Simulation summary

quartz (SiO2) (P3221), defect pair of O-site N and Si-site Hf, charge +1, spin 1, about C1 symmetry, nucleus: Si with 3 O at 1.59 to 1.60 Å and 1 N at 1.81 Å, 1.81 Å from the atom with the most spin by HSE (remark: the isotropic part lacks core polarization) → ²⁹Si A-tensor principal component of least magnitude 27.0 MHz, intermediate-magnitude principal value of the ²⁹Si hyperfine tensor 29.4 MHz, ²⁹Si A-tensor eigenvalue of greatest magnitude 29.9 MHz
beta-Si3N4, defect pair of Si-site P and Si-site Ge, charge 0, spin 1/2, about C1 symmetry, nucleus: Si with 4 N at 1.66 to 1.74 Å, 2.99 Å from the atom with the most spin by HSE (remark: this charge is never the stable one; the isotropic part lacks core polarization) → ²⁹Si A-tensor principal component of least magnitude -37.9 MHz, intermediate-magnitude principal value of the ²⁹Si hyperfine tensor -38.1 MHz, ²⁹Si A-tensor eigenvalue of greatest magnitude -50.0 MHz
ZrSiO4 (I41/amd), O vacancy, charge +1, spin 1/2, about Cs symmetry, nucleus: Si with 3 O at 1.61 Å, with the most spin by HSE (remark: this charge is never the stable one; the isotropic part lacks core polarization) → ²⁹Si A-tensor principal component of least magnitude -451 MHz, intermediate-magnitude principal value of the ²⁹Si hyperfine tensor -452 MHz, ²⁹Si A-tensor eigenvalue of greatest magnitude -574 MHz
4H-SiC (P63mc), defect pair of the C self-interstitial and Si-site vanadium, 4H polytype, charge 0, spin 1/2, on the quasi-cubic site of Si, about Cs symmetry, nucleus: Si with 4 C at 1.84 to 1.90 Å, 3.13 Å from the atom with the most spin, mean of 2 alike by HSE (remark: the isotropic part lacks core polarization) → ²⁹Si A-tensor principal component of least magnitude -13.9 MHz, intermediate-magnitude principal value of the ²⁹Si hyperfine tensor -14.1 MHz, ²⁹Si A-tensor eigenvalue of greatest magnitude -16.5 MHz